| Formula | Theory | Remark | Hole barrier [eV] |
|---|---|---|---|
| a-In0.5Ta0.5O1.71N0.19/4H-SiC stack | r2SCAN with hybrid band edges | a learned potential made the glass | 1.704 |
| Be3Mo in contact with a-Al2O3 | r2SCAN with HSE06 band edges | a learned potential made the glass; doubtful | 4.555 |